amorphous SiO2 with 4.1 OH/nm², reaction O-SiH2(NHtBu)* + H2O → O-SiH2(OH)* + tBuNH2 (co-reactant's ligand exchange; following O-H* + SiH2(NHtBu)2 → O-SiH2(NHtBu)* + tBuNH2; the grafted Si is bonded to one O of the surface), 1.45 nm² cell / r2SCAN+rVV10 (remark: one patch of a glass that a learned potential made) / Bader charge on the reacting Si atom in the transition state: 3.04 e / Bader charge on the reacting N atom in the transition state: -1.46 e